Computed values

r2SCAN gives CsAgCoF6 (P41) a density of 4.51 g/cm³, an energy above competing phases of 12 meV/atom and a cohesive energy of 3.65 eV/atom.
r2SCAN+U gives Li2MnF4 (C2/m) a density of 3.19 g/cm³ and an energy above competing phases of 33 meV/atom.
r2SCAN gives rhombohedral Li₂SiTeO₆ (R3) a density of 5.02 g/cm³, an energy above competing phases of 112 meV/atom and a cohesive energy of 4.68 eV/atom.
PBE predicts that tetragonal silicon pyrophosphate (SiP₂O₇) (I-4) has a density of 1.44 g/cm³ and a cohesive energy of 5.51 eV/atom. In experiments on SiP2O7 (AIII, monoclinic, P21/c), the density is 3.046 g/cm³ (single crystal, X-ray density, X-ray diffraction).
r2SCAN predicts that Mo₆Co₇ mu phase has a density of 9.84 g/cm³, an energy above competing phases of 83 meV/atom, a cohesive energy of 5.06 eV/atom and a states at Fermi level of 0.85 per eV per atom.
r2SCAN+D4 predicts that (POCl3)(PO2Cl3) (P1) has a density of 1.99 g/cm³.
r2SCAN+U predicts that Cr3V2O10 (P1) has a density of 4.72 g/cm³.
r2SCAN+D4 gives hexagonal cuprous bromide (CuBr) (P6₂22) a density of 5.88 g/cm³ and an energy above competing phases of 113 meV/atom. Experimentally, CuBr (sphalerite, F-43m) has a density of 5.26 g/cm³ (shock-synthesized, metastable contracted cell).
r2SCAN+rVV10 predicts that tetragonal NaCu₄Se₄ (P4/mmm) has a density of 5.32 g/cm³, an energy above competing phases of 58 meV/atom, a cohesive energy of 3.49 eV/atom and a states at Fermi level of 0.58 per eV per atom.
r2SCAN gives hexagonal Cr₂NH (P6₃/mmc) a density of 6.69 g/cm³, an energy above competing phases of 104 meV/atom, a cohesive energy of 3.85 eV/atom and a states at Fermi level of 0.25 per eV per atom.
r2SCAN+U predicts that rhombohedral thallium manganese chloride (TlMnCl₃) (R-3c) has a density of 4.80 g/cm³ and an energy above competing phases of 11 meV/atom. Measurements on TlMnCl3 (phase not stated) find a density of 4.76 g/cm³ (immersion in toluene).
LDA gives hexagonal Th₄Pa₃Ru₃ (P6₃mc) a density of 13.45 g/cm³ and a states at Fermi level of 1.42 per eV per atom.